When tetragonal Cl$_5$NbRb$_2$Se in I4mm is calculated with DD-RSH-CAM, the calculated band gap is 3.92 eV.

When rhombohedral Ga$_7$NP$_3$Sb$_3$ in R3m is calculated with HSE, the calculated band gap is 0.00 eV.

When monoclinic GaInSSe in Cm is calculated with HSE06+D3(BJ), the calculated band gap is 2.04 eV.

When HfGa2 in Cmcm is calculated with HSE, the calculated band gap is 0.00 eV.